cristobalite-type BAsO4 (I-4), N_O | HSE06 (remark: further charges may be stable) | E(0/-1) - E_VBM 3.64 eV | E_CBM - E(0/-1) 3.22 eV
Cd3ZnO4 (Pmn2_1), Al_Zn | HSE06 (remark: further charges may be stable) | E(+1/0) - E_VBM 1.29 eV | E_CBM - E(+1/0) 0.01 eV
BaGa2As2 (P2_1/c), Te_As, 4e Wyckoff site, (x, y, z) = (0.24, 0.68, 0.05) | DD-RSH-CAM (remark: further charges may be stable) | E(+1/-1) - E_VBM 1.62 eV | E_CBM - E(+1/-1) 0.09 eV
Ca2AgBiS4 (Fmm2), Ca on Bi's site | r2SCAN with HSE06 band edges (remark: further charges may be stable) | E(0/-1) - E_VBM 0.09 eV | E_CBM - E(0/-1) 1.22 eV
SrCu2O4 (I4_1/a), Er_Sr | HSE06 (remark: further charges may be stable; 4f levels left out) | E(+1/0) - E_VBM 1.65 eV | E_CBM - E(+1/0) 0.66 eV
TlAgTe (Pnma), F_Te | r2SCAN+rVV10 with HSE06 band edges | E(+1/-1) - E_VBM 0.51 eV | E_CBM - E(+1/-1) 0.57 eV
MgHg2S3 (Imm2), Gd_Hg | HSE06 (remark: 4f levels left out) | E(+1/0) - E_VBM 1.53 eV | E_CBM - E(+1/0) 0.01 eV
TmAcWO6 (P312), Gd_Ac | HSE06 (remark: further charges may be stable; 4f levels left out) | E(+2/0) - E_VBM 0.86 eV | E_CBM - E(+2/0) 3.82 eV